MgGa2SSe3 (P1), +2% uniaxial strain along [001], other dimensions held by DFT-PBEsol → strain energy E_s 1.974 meV/atom, uniaxial normal stress (compression negative) 1.379 GPa